With r2SCAN, we obtain for La6NiAg2 (space group No. 14) a La 5d contribution to N(E_F) in states per eV per La atom of 1.27, a La 4f contribution to N(E_F) in states per eV per La atom of 0.12, a Ni 3d contribution to N(E_F) in states per eV per Ni atom of 0.23 and an Ag 4d contribution to N(E_F) in states per eV per Ag atom of 0.052. With r2SCAN, we obtain for La6Ir3Se (space group No. 11) a La 5d contribution to N(E_F) in states per eV per La atom of 0.67, a La 4f contribution to N(E_F) in states per eV per La atom of 0.064, an Ir 5d contribution to N(E_F) in states per eV per Ir atom of 0.093 and a Se 4p contribution to N(E_F) in states per eV per Se atom of 0.071. Calculations on Sc2ZrZn9 (space group No. 166) with r2SCAN yield a Sc 3d contribution to N(E_F) in states per eV per Sc atom of 1.34, a Zr 4d contribution to N(E_F) in states per eV per Zr atom of 1.65 and a Zn 3d contribution to N(E_F) in states per eV per Zn atom of 0.014. With r2SCAN, we obtain for SmMgPt (space group No. 189) a Sm 5d contribution to N(E_F) in states per eV per Sm atom of 1.33 and a Pt 5d contribution to N(E_F) in states per eV per Pt atom of 0.19. Calculations on YSc2RhIn3Ge2 (space group No. 38) with r2SCAN yield an Y 4d contribution to N(E_F) in states per eV per Y atom of 0.44, a Sc 3d contribution to N(E_F) in states per eV per Sc atom of 0.62, a Rh 4d contribution to N(E_F) in states per eV per Rh atom of 0.21, an In 5s contribution to N(E_F) in states per eV per In atom of 0.011, an In 5p contribution to N(E_F) in states per eV per In atom of 0.14 and a Ge 4s contribution to N(E_F) in states per eV per Ge atom of 0.014. Calculations on AgIn3As2Te2 (space group No. 115) with r2SCAN+rVV10 yield a Te 5p contribution to N(E_F) in states per eV per Te atom of 0.005. With r2SCAN, we obtain for HfPd8Ga2 (space group No. 12) a Hf 5d contribution to N(E_F) in states per eV per Hf atom of 0.74, a Pd 4d contribution to N(E_F) in states per eV per Pd atom of 0.24, a Ga 4s contribution to N(E_F) in states per eV per Ga atom of 0.12 and a Ga 4p contribution to N(E_F) in states per eV per Ga atom of 0.41. Calculations on BaCuTe2Se4 (space group No. 121) with r2SCAN+rVV10 yield a Ba 5d contribution to N(E_F) in states per eV per Ba atom of 0.065, a Cu 3d contribution to N(E_F) in states per eV per Cu atom of 0.34, a Te 5s contribution to N(E_F) in states per eV per Te atom of 0.060, a Te 5p contribution to N(E_F) in states per eV per Te atom of 0.53 and a Se 4p contribution to N(E_F) in states per eV per Se atom of 0.40. Calculations on Pd7SnAs2Te2 (space group No. 139) with r2SCAN yield a Pd 4d contribution to N(E_F) in states per eV per Pd atom of 0.21, a Sn 5s contribution to N(E_F) in states per eV per Sn atom of 0.016, a Sn 5p contribution to N(E_F) in states per eV per Sn atom of 0.30, an As 4s contribution to N(E_F) in states per eV per As atom of 0.038, an As 4p contribution to N(E_F) in states per eV per As atom of 0.34 and a Te 5s contribution to N(E_F) in states per eV per Te atom of 0.016. With r2SCAN, we obtain for Sc3Rh4Bi (space group No. 166) a Sc 3d contribution to N(E_F) in states per eV per Sc atom of 0.26, a Rh 4d contribution to N(E_F) in states per eV per Rh atom of 0.46, a Bi 6s contribution to N(E_F) in states per eV per Bi atom of 0.040 and a Bi 6p contribution to N(E_F) in states per eV per Bi atom of 0.38. Calculations on Sr6Sn2Si (space group No. 189) with r2SCAN yield a Sr 4d contribution to N(E_F) in states per eV per Sr atom of 0.011, a Sn 5s contribution to N(E_F) in states per eV per Sn atom of 0.00, a Sn 5p contribution to N(E_F) in states per eV per Sn atom of 0.027 and a Si 3p contribution to N(E_F) in states per eV per Si atom of 0.007. With r2SCAN+rVV10, we obtain for Gd5Sb3 (space group P63/mcm) a Gd 5d contribution to N(E_F) in states per eV per Gd atom of 0.62, a Gd 4f contribution to N(E_F) in states per eV per Gd atom of 0.023, a Sb 5s contribution to N(E_F) in states per eV per Sb atom of 0.008 and a Sb 5p contribution to N(E_F) in states per eV per Sb atom of 0.053. Calculations on Mg4CuAg3 (space group No. 123) with r2SCAN yield a Cu 3d contribution to N(E_F) in states per eV per Cu atom of 0.057 and an Ag 4d contribution to N(E_F) in states per eV per Ag atom of 0.027. Calculations on Cs2U2TiS6 (space group No. 12) with r2SCAN+rVV10 yield a U 6d contribution to N(E_F) in states per eV per U atom of 0.13, a U 5f contribution to N(E_F) in states per eV per U atom of 0.69, a Ti 3d contribution to N(E_F) in states per eV per Ti atom of 1.23 and a S 3p contribution to N(E_F) in states per eV per S atom of 0.046. With r2SCAN, we obtain for Ca3Zn2Ga3 (space group Cmcm) a Ca 3d contribution to N(E_F) in states per eV per Ca atom of 0.46, a Zn 3d contribution to N(E_F) in states per eV per Zn atom of 0.014, a Ga 4s contribution to N(E_F) in states per eV per Ga atom of 0.033 and a Ga 4p contribution to N(E_F) in states per eV per Ga atom of 0.78. With r2SCAN, we obtain for MnPd5S (space group No. 123) a Mn 3d contribution to N(E_F) in states per eV per Mn atom of 0.080, a Pd 4d contribution to N(E_F) in states per eV per Pd atom of 0.33 and a S 3p contribution to N(E_F) in states per eV per S atom of 0.54. With r2SCAN, we obtain for MnNiCuAl (space group No. 216) a Mn 3d contribution to N(E_F) in states per eV per Mn atom of 0.45, a Ni 3d contribution to N(E_F) in states per eV per Ni atom of 0.42, a Cu 3d contribution to N(E_F) in states per eV per Cu atom of 0.13 and an Al 3p contribution to N(E_F) in states per eV per Al atom of 0.39. Calculations on CaYGaGe (space group No. 38) with r2SCAN yield a Ca 3d contribution to N(E_F) in states per eV per Ca atom of 0.46, an Y 4d contribution to N(E_F) in states per eV per Y atom of 0.92, a Ga 4s contribution to N(E_F) in states per eV per Ga atom of 0.018, a Ga 4p contribution to N(E_F) in states per eV per Ga atom of 0.37, a Ge 4s contribution to N(E_F) in states per eV per Ge atom of 0.014 and a Ge 4p contribution to N(E_F) in states per eV per Ge atom of 0.13. Calculations on Sc2HfNi9 (space group No. 194) with r2SCAN yield a Sc 3d contribution to N(E_F) in states per eV per Sc atom of 0.39, a Hf 5d contribution to N(E_F) in states per eV per Hf atom of 0.70 and a Ni 3d contribution to N(E_F) in states per eV per Ni atom of 0.78. Calculations on HfCoNiZn (space group No. 216) with r2SCAN yield a Hf 5d contribution to N(E_F) in states per eV per Hf atom of 0.53, a Co 3d contribution to N(E_F) in states per eV per Co atom of 0.25, a Ni 3d contribution to N(E_F) in states per eV per Ni atom of 0.35 and a Zn 3d contribution to N(E_F) in states per eV per Zn atom of 0.013. Calculations on Li4Sc3USe8 (space group R-3m) with r2SCAN yield a Sc 3d contribution to N(E_F) in states per eV per Sc atom of 0.17, a U 6d contribution to N(E_F) in states per eV per U atom of 0.12, a U 5f contribution to N(E_F) in states per eV per U atom of 0.54 and a Se 4p contribution to N(E_F) in states per eV per Se atom of 0.023. Calculations on Y5RuAu4 (space group No. 123) with r2SCAN yield an Y 4d contribution to N(E_F) in states per eV per Y atom of 0.61, a Ru 4d contribution to N(E_F) in states per eV per Ru atom of 0.46 and an Au 5d contribution to N(E_F) in states per eV per Au atom of 0.084. Calculations on Zr5Au4Al (space group P4/mmm) with r2SCAN yield a Zr 4d contribution to N(E_F) in states per eV per Zr atom of 1.35, an Au 5d contribution to N(E_F) in states per eV per Au atom of 0.15 and an Al 3p contribution to N(E_F) in states per eV per Al atom of 0.24. Calculations on YAlB4 (space group No. 55) with r2SCAN yield an Y 4d contribution to N(E_F) in states per eV per Y atom of 0.27, an Al 3p contribution to N(E_F) in states per eV per Al atom of 0.047 and a B 2p contribution to N(E_F) in states per eV per B atom of 0.079. Calculations on Cu2ZnAl (space group No. 123) with r2SCAN yield a Cu 3d contribution to N(E_F) in states per eV per Cu atom of 0.048, a Zn 3d contribution to N(E_F) in states per eV per Zn atom of 0.006 and an Al 3p contribution to N(E_F) in states per eV per Al atom of 0.25. With r2SCAN, we obtain for CaAg8Ga4 (space group No. 139) a Ca 3d contribution to N(E_F) in states per eV per Ca atom of 0.39, an Ag 4d contribution to N(E_F) in states per eV per Ag atom of 0.044, a Ga 4s contribution to N(E_F) in states per eV per Ga atom of 0.068 and a Ga 4p contribution to N(E_F) in states per eV per Ga atom of 0.34. With r2SCAN, we obtain for SrAg6P2 (space group No. 123) a Sr 4d contribution to N(E_F) in states per eV per Sr atom of 0.35, an Ag 4d contribution to N(E_F) in states per eV per Ag atom of 0.059 and a P 3p contribution to N(E_F) in states per eV per P atom of 0.44. Calculations on LaPd4CuSb2 (space group No. 166) with r2SCAN yield a La 5d contribution to N(E_F) in states per eV per La atom of 0.63, a La 4f contribution to N(E_F) in states per eV per La atom of 0.089, a Pd 4d contribution to N(E_F) in states per eV per Pd atom of 0.32, a Cu 3d contribution to N(E_F) in states per eV per Cu atom of 0.18, a Sb 5s contribution to N(E_F) in states per eV per Sb atom of 0.044 and a Sb 5p contribution to N(E_F) in states per eV per Sb atom of 0.57. Calculations on Nb4GaC2Sb (space group No. 187) with r2SCAN yield a Nb 4d contribution to N(E_F) in states per eV per Nb atom of 0.54, a Ga 4s contribution to N(E_F) in states per eV per Ga atom of 0.019, a Ga 4p contribution to N(E_F) in states per eV per Ga atom of 0.13, a C 2p contribution to N(E_F) in states per eV per C atom of 0.071, a Sb 5s contribution to N(E_F) in states per eV per Sb atom of 0.033 and a Sb 5p contribution to N(E_F) in states per eV per Sb atom of 0.11. Calculations on Pd2ZnAl2 (space group No. 127) with r2SCAN yield a Pd 4d contribution to N(E_F) in states per eV per Pd atom of 0.096, a Zn 3d contribution to N(E_F) in states per eV per Zn atom of 0.004 and an Al 3p contribution to N(E_F) in states per eV per Al atom of 0.21. Calculations on Hf2Rh (space group I4/mmm) with r2SCAN yield a Hf 5d contribution to N(E_F) in states per eV per Hf atom of 0.55 and a Rh 4d contribution to N(E_F) in states per eV per Rh atom of 0.62. With r2SCAN, we obtain for Mg5GaSn6 (space group No. 65) a Ga 4s contribution to N(E_F) in states per eV per Ga atom of 0.13, a Ga 4p contribution to N(E_F) in states per eV per Ga atom of 0.25, a Sn 5s contribution to N(E_F) in states per eV per Sn atom of 0.081 and a Sn 5p contribution to N(E_F) in states per eV per Sn atom of 0.44.